Simulation summary

Crystal & Space group & Theory & CIELAB lightness L* & CIE a* & CIELAB b* & C*_ab \\
\hline
MgPtAu2 & P4/mmm & r2SCAN & 84 & 1 & 7 & 7 \\
Zr₂Zn₂Al & P4/mbm & r2SCAN & 79 & -3 & 5 & 5 \\
PbTe3 & I4/mmm & r2SCAN+rVV10 & 89 & -3 & -4 & 4 \\
Ra₄TeI₅ & Immm & r2SCAN+rVV10 & 34 & -2 & -7 & 8 \\
TiFeNi₂ & P4/mmm & r2SCAN & 84 & -2 & 4 & 4 \\
Ti₃RhP₂ & P-4m2 & r2SCAN & 80 & -2 & 4 & 4 \\
BaNi₂Al₅ & Immm & r2SCAN & 75 & -3 & 2 & 3 \\
InGa₂Sn & P4/mmm & r2SCAN & 95 & 0.00 & -1 & 1 \\
Fr2Rh3O4 & Fmmm & r2SCAN & 57 & 15 & 38 & 41 \\
Au5Al3 & P4/mmm & r2SCAN & 84 & 1 & 2 & 3 \\
Y₃Al₄Ge₂ & C2/m & r2SCAN & 79 & 1 & 5 & 6 \\
CaYNi₂Ge₄ & Amm2 & r2SCAN & 72 & -1 & 2 & 3 \\
VPt2Zn & P4/mmm & r2SCAN & 81 & -2 & -1 & 2 \\
Ta₃WCr₈ & P3m1 & r2SCAN & 82 & 0.00 & -2 & 2 \\
NbV₂Si₆ & C222 & r2SCAN & 76 & 0.00 & 3 & 3 \\
TiNi₂ZnAl₄ & I4/mmm & r2SCAN & 75 & 0.00 & 1 & 1 \\
Sr₃Cu₂Ga₄ & C2/m & r2SCAN & 79 & -1 & 3 & 3 \\
ScHfRh₂ & Fm-3m & r2SCAN & 67 & 7 & 7 & 10 \\
MgCu5Au7 & Imm2 & r2SCAN & 85 & 3 & 9 & 10 \\
TiSn & Pnma & r2SCAN & 71 & 3 & 2 & 4 \\
MgIrGa₄ & C2/m & r2SCAN & 81 & 1 & -2 & 3 \\
Y₂ScPd₃ & P-3m1 & r2SCAN & 75 & 6 & 18 & 19 \\
YMgAgGa & F-43m & r2SCAN & 77 & 0.00 & -4 & 4 \\
LaIr2GaSi & I4mm & r2SCAN & 73 & 2 & 4 & 4 \\